* hexagonal Hf3CrAl3Ge2 (P-62m): r2SCAN meta-GGA number of 4s electrons per germanium atom in filled states 1.2, E_F-referenced center of mass of the occupied Ge 4s partial DOS -10.12 eV, number of 4p electrons per germanium atom in filled states 3.1, E_F-referenced center of mass of the occupied Ge 4p partial DOS -4.22 eV
* triclinic C12H8CdN2O3S2 (P-1): r2SCAN+rVV10 number of 2p electrons per carbon atom in filled states 2.8, band center ε_2p − E_VBM of occupied C states -5.21 eV, number of 2p electrons per oxygen atom in filled states 4.9, band center ε_2p − E_VBM of occupied O states -3.48 eV, number of 3p electrons per sulfur atom in filled states 3.0, band center ε_3p − E_VBM of occupied S states -2.30 eV
* orthorhombic Na2LiMgH5 (Cmc2_1): r2SCAN meta-GGA number of 1s electrons per hydrogen atom in filled states 1.6, band center ε_1s − E_VBM of occupied H states -1.97 eV
* rhombohedral CsLi2LaI6 (R-3): r2SCAN+rVV10 number of 5p electrons per cesium atom in filled states 6.0, band center ε_5p − E_VBM of occupied Cs states -7.31 eV, number of 5d electrons per lanthanum atom in filled states 1.7, number of 4f electrons per lanthanum atom in filled states 0.2, band center ε_4f − E_VBM of occupied La states -0.64 eV, number of 5p electrons per iodine atom in filled states 5.5
* Ba2IrPt3Sn4 (P-4m2): r2SCAN meta-GGA number of 5p electrons per barium atom in filled states 6.0, E_F-referenced center of mass of the occupied Ba 5p partial DOS -13.36 eV, number of 5d electrons per iridium atom in filled states 8.3, E_F-referenced center of mass of the occupied Ir 5d partial DOS -2.31 eV, number of 5d electrons per platinum atom in filled states 9.1, E_F-referenced center of mass of the occupied Pt 5d partial DOS -3.32 eV
* tetragonal CrCo2InC (P4/mmm): r2SCAN meta-GGA number of 3d electrons per chromium atom in filled states 5.1, E_F-referenced center of mass of the occupied Cr 3d partial DOS -2.54 eV, number of 3d electrons per cobalt atom in filled states 7.8, E_F-referenced center of mass of the occupied Co 3d partial DOS -2.18 eV, number of 5s electrons per indium atom in filled states 1.2, E_F-referenced center of mass of the occupied In 5s partial DOS -7.09 eV
* triclinic C22H24Cl2N2O4 (P-1): r2SCAN+rVV10 number of 2p electrons per nitrogen atom in filled states 3.5, band center ε_2p − E_VBM of occupied N states -7.34 eV, number of 3p electrons per chlorine atom in filled states 5.1, band center ε_3p − E_VBM of occupied Cl states -3.61 eV
* hexagonal Ac3RuO6(BO3) (P6_3): r2SCAN meta-GGA number of 2p electrons per boron atom in filled states 1.0, band center ε_2p − E_VBM of occupied B states -4.79 eV, number of 2p electrons per oxygen atom in filled states 4.7, band center ε_2p − E_VBM of occupied O states -2.73 eV
* Hf4SnC3 (P63/mmc): r2SCAN meta-GGA number of 5d electrons per hafnium atom in filled states 2.9, number of 5s electrons per tin atom in filled states 1.4, E_F-referenced center of mass of the occupied Sn 5s partial DOS -7.91 eV, number of 5p electrons per tin atom in filled states 2.8, E_F-referenced center of mass of the occupied Sn 5p partial DOS -3.43 eV, number of 2p electrons per carbon atom in filled states 3.3
* orthorhombic CuGe3As4 (Pmn2_1): r2SCAN meta-GGA number of 3d electrons per copper atom in filled states 9.7, E_F-referenced center of mass of the occupied Cu 3d partial DOS -3.30 eV, number of 4s electrons per germanium atom in filled states 1.4, E_F-referenced center of mass of the occupied Ge 4s partial DOS -9.83 eV, number of 4p electrons per germanium atom in filled states 2.4, number of 4s electrons per arsenic atom in filled states 1.6
* Y2HfPt9 (P4/mmm): r2SCAN meta-GGA number of 4d electrons per yttrium atom in filled states 2.2, E_F-referenced center of mass of the occupied Y 4d partial DOS -3.37 eV, number of 5d electrons per hafnium atom in filled states 2.9, E_F-referenced center of mass of the occupied Hf 5d partial DOS -3.78 eV, number of 5d electrons per platinum atom in filled states 9.0, E_F-referenced center of mass of the occupied Pt 5d partial DOS -3.20 eV
* hexagonal HfZnAl (P-6m2): r2SCAN meta-GGA number of 5d electrons per hafnium atom in filled states 3.5, E_F-referenced center of mass of the occupied Hf 5d partial DOS -2.24 eV, number of 3d electrons per zinc atom in filled states 9.9, E_F-referenced center of mass of the occupied Zn 3d partial DOS -7.71 eV, number of 3p electrons per aluminum atom in filled states 2.7, E_F-referenced center of mass of the occupied Al 3p partial DOS -3.29 eV
* orthorhombic Ba2CrTe3 (Pnma): r2SCAN+rVV10 number of 5p electrons per tellurium atom in filled states 5.2, E_F-referenced center of mass of the occupied Te 5p partial DOS -2.36 eV
* monoclinic TlSr(CO3)2 (C2/c): r2SCAN meta-GGA number of 2p electrons per oxygen atom in filled states 4.8, E_F-referenced center of mass of the occupied O 2p partial DOS -4.32 eV
* tetragonal Bi2Cu2ScO4Se2 (I4/mmm): r2SCAN+rVV10 number of 6s electrons per bismuth atom in filled states 1.7, E_F-referenced center of mass of the occupied Bi 6s partial DOS -9.46 eV, number of 6p electrons per bismuth atom in filled states 1.5, E_F-referenced center of mass of the occupied Bi 6p partial DOS -4.72 eV, number of 3d electrons per copper atom in filled states 9.7, E_F-referenced center of mass of the occupied Cu 3d partial DOS -2.56 eV
* orthorhombic LiMnUSe4 (Imma): r2SCAN+rVV10 number of 3d electrons per manganese atom in filled states 5.3, E_F-referenced center of mass of the occupied Mn 3d partial DOS -3.35 eV, number of 6d electrons per uranium atom in filled states 2.5, number of 5f electrons per uranium atom in filled states 2.9, E_F-referenced center of mass of the occupied U 5f partial DOS -1.01 eV, number of 4p electrons per selenium atom in filled states 4.6
* tetragonal ZnFeGeO4 (P4_122): r2SCAN+U number of 4p electrons per germanium atom in filled states 0.9, band center ε_4p − E_VBM of occupied Ge states -6.30 eV, number of 2p electrons per oxygen atom in filled states 5.2, band center ε_2p − E_VBM of occupied O states -4.42 eV
* β-LiErO2: r2SCAN meta-GGA number of 5d electrons per erbium atom in filled states 1.3, band center ε_5d − E_VBM of occupied Er states -2.08 eV, number of 2p electrons per oxygen atom in filled states 5.0, band center ε_2p − E_VBM of occupied O states -1.45 eV
* hexagonal MoCo5 (P-62m): r2SCAN meta-GGA number of 4d electrons per molybdenum atom in filled states 5.4, E_F-referenced center of mass of the occupied Mo 4d partial DOS -3.25 eV, number of 3d electrons per cobalt atom in filled states 7.8, E_F-referenced center of mass of the occupied Co 3d partial DOS -2.46 eV
* tetragonal Cs4Hg3Cl10 (I4/mmm): r2SCAN+rVV10 number of 5p electrons per cesium atom in filled states 6.0, band center ε_5p − E_VBM of occupied Cs states -6.84 eV, number of 5d electrons per mercury atom in filled states 10, band center ε_5d − E_VBM of occupied Hg states -5.80 eV, number of 3p electrons per chlorine atom in filled states 5.7, band center ε_3p − E_VBM of occupied Cl states -1.94 eV
* tetragonal RuSb2O6 (P4_2/mnm): r2SCAN meta-GGA number of 4d electrons per ruthenium atom in filled states 6.5, E_F-referenced center of mass of the occupied Ru 4d partial DOS -1.90 eV, number of 5s electrons per antimony atom in filled states 0.9, E_F-referenced center of mass of the occupied Sb 5s partial DOS -10.22 eV, number of 5p electrons per antimony atom in filled states 1.1, E_F-referenced center of mass of the occupied Sb 5p partial DOS -7.81 eV
* orthorhombic Sm3NbO4S3 (Pna2_1): r2SCAN meta-GGA number of 5d electrons per samarium atom in filled states 1.5, band center ε_5d − E_VBM of occupied Sm states -3.21 eV, number of 4d electrons per niobium atom in filled states 2.8, band center ε_4d − E_VBM of occupied Nb states -4.31 eV, number of 2p electrons per oxygen atom in filled states 4.8, band center ε_2p − E_VBM of occupied O states -3.36 eV
* KLiCeBr5 (C2/c): r2SCAN+U number of 3p electrons per potassium atom in filled states 6.0, band center ε_3p − E_VBM of occupied K states -13.09 eV, number of 5d electrons per cerium atom in filled states 1.6, number of 4f electrons per cerium atom in filled states 1.2, band center ε_4f − E_VBM of occupied Ce states -0.13 eV, number of 4p electrons per bromine atom in filled states 5.5
* tetragonal CrFeRu2 (P4/mmm): r2SCAN meta-GGA number of 3d electrons per chromium atom in filled states 4.9, E_F-referenced center of mass of the occupied Cr 3d partial DOS -2.23 eV, number of 3d electrons per iron atom in filled states 6.6, E_F-referenced center of mass of the occupied Fe 3d partial DOS -3.05 eV, number of 4d electrons per ruthenium atom in filled states 7.3, E_F-referenced center of mass of the occupied Ru 4d partial DOS -2.86 eV
* LaSn2Sb (P4/mmm): r2SCAN+rVV10 number of 5p electrons per tin atom in filled states 2.4, E_F-referenced center of mass of the occupied Sn 5p partial DOS -2.84 eV, number of 5s electrons per antimony atom in filled states 1.6, E_F-referenced center of mass of the occupied Sb 5s partial DOS -9.28 eV, number of 5p electrons per antimony atom in filled states 3.2, E_F-referenced center of mass of the occupied Sb 5p partial DOS -2.83 eV
* tetragonal Li2CmMo4PoO16 (P-4): r2SCAN meta-GGA occupation number n_6d per Cm atom 1.1, occupied Cm 6d band center relative to the VBM -5.96 eV, occupation number n_5f per Cm atom 7.1, occupied Cm 5f band center relative to the VBM -2.93 eV, number of 4d electrons per molybdenum atom in filled states 3.4, band center ε_4d − E_VBM of occupied Mo states -6.61 eV
* hexagonal ScCoGa (P-62m): r2SCAN meta-GGA number of 3d electrons per scandium atom in filled states 1.9, E_F-referenced center of mass of the occupied Sc 3d partial DOS -1.90 eV, number of 3d electrons per cobalt atom in filled states 7.9, E_F-referenced center of mass of the occupied Co 3d partial DOS -1.75 eV, number of 4s electrons per gallium atom in filled states 1.2, E_F-referenced center of mass of the occupied Ga 4s partial DOS -6.66 eV
* monoclinic Sr2Cu2Al (C2/c): r2SCAN meta-GGA number of 3d electrons per copper atom in filled states 9.8, E_F-referenced center of mass of the occupied Cu 3d partial DOS -2.98 eV, number of 3p electrons per aluminum atom in filled states 3.2, E_F-referenced center of mass of the occupied Al 3p partial DOS -1.89 eV
* BPSe4 (I-4): r2SCAN meta-GGA number of 2p electrons per boron atom in filled states 2.4, number of 3p electrons per phosphorus atom in filled states 3.0, number of 4p electrons per selenium atom in filled states 4.2, band center ε_4p − E_VBM of occupied Se states -2.76 eV
* monoclinic K4SbBr (C2/c): r2SCAN+rVV10 number of 4p electrons per bromine atom in filled states 5.8, band center ε_4p − E_VBM of occupied Br states -4.23 eV
* Ag2SbCl8 (C2/m): r2SCAN+rVV10 number of 4d electrons per silver atom in filled states 9.7, E_F-referenced center of mass of the occupied Ag 4d partial DOS -2.83 eV, number of 5s electrons per antimony atom in filled states 1.3, E_F-referenced center of mass of the occupied Sb 5s partial DOS -11.22 eV, number of 5p electrons per antimony atom in filled states 2.1, number of 3p electrons per chlorine atom in filled states 5.4
* orthorhombic HfTi2C3 (Immm): r2SCAN meta-GGA number of 5d electrons per hafnium atom in filled states 2.9, number of 3d electrons per titanium atom in filled states 2.7, number of 2p electrons per carbon atom in filled states 3.3, E_F-referenced center of mass of the occupied C 2p partial DOS -2.96 eV